First-principles data

RbPaS3 in R-3 was studied in HSEsol, where its volume equals 31.2 Å³ per atom.
In4C10F7 in P1 (no spin) was studied in r2SCAN+rVV10, where its volume equals 13.4 Å³ per atom.
Within r2SCAN, CrFe4SiB2 in I4/mcm is found to have a volume of 9.9 Å³ per atom.
orthorhombic CaVO3 in Pnma was studied in r2SCAN+U, where its volume equals 10.8 Å³ per atom.
Within r2SCAN, CaFeIn3O4 in C2/m is found to have a volume of 14.4 Å³ per atom.
Within r2SCAN, Ba2SrNb2As4 in Pmn2_1 is found to have a volume of 28.8 Å³ per atom.
CrRhO3 in R3c was studied in r2SCAN+U, where its volume equals 10.2 Å³ per atom.
NiPdGe in P-62m was studied in r2SCAN, where its volume equals 13.4 Å³ per atom.
Within PBEsol, V4BeC4 in I4/m is found to have a volume of 9.4 Å³ per atom.
Mn2SiO5 in Pnnm was studied in r2SCAN+U, where its volume equals 12.2 Å³ per atom.
Within r2SCAN+U, NiFeHfO5 in Cmc2_1 is found to have a volume of 12.0 Å³ per atom.
CuBi in P6_3/m was studied in optB86b-vdW, where its volume equals 22.7 Å³ per atom.